Simulation summary

- 2H-stacked MoSe2 (P63/mmc) in which phosphorus substitutes for 1% of the selenium atoms (impurity density 3.2×10²⁰ cm⁻³), periodically doped layered bulk, dopants neutral, r2SCAN+rVV10 cell kept as before doping: r²SCAN on r²SCAN+rVV10 geometries (remark: the same calculation in HSE06 missed its lab check) change in m_opt with SOC relative to without SOC (undoped host, RBA, matched hole density) -1 %
- Hf-doped InAs (F-43m, 5.6×10²⁰ cm⁻³, 3.12% of In sites substituted), periodic impurities in the neutral charge state, lattice vectors from r2SCAN+rVV10 before doping: DFT (r2SCAN) (remark: the same calculation in HSE06 missed its lab check; dopant states pin the Fermi level, so the carrier count is an estimate) change in the electron optical mass on including SOC (rigid bands of the undoped host filled with as many electrons) -1 %
- silicon (space group Fd-3m) substitutionally doped with beryllium to 7.7×10²⁰ atoms/cm³ (1.56 atomic percent), neutral dopants on a regular lattice, r2SCAN cell of the dopant-free crystal: DFT (r2SCAN) (remark: the same calculation in HSE06 missed its lab check) change in m_opt with SOC relative to without SOC (undoped host, RBA, matched hole density) 1 %
- Si3Ge in the P-4m2 structure with 0.521% substitution of Si by Ga (1.9×10²⁰ cm⁻³), ordered-alloy crystal, periodically repeated neutral dopant, C2v site next to 2 Si and 2 Ge, fixed undoped r2SCAN cell: DFT (r2SCAN) (remark: the same calculation in HSE06 missed its lab check; another form is close in energy, and other methods may prefer it) change in m_opt with SOC relative to without SOC (undoped host, RBA, matched hole density) 13 %